Simulation summary

- tetragonal HfZr3NbN5 (#107), (110) slab, 6.8 Å film: r2SCAN+D3(BJ) (remark: doubtful: the cells may differ in a second way, such as a distortion that only some of them made, so their differences needn't come from the stated change) density of electronic states g(E) within roughly 0.2 eV on either side of the Fermi level 0.304 states/eV per atom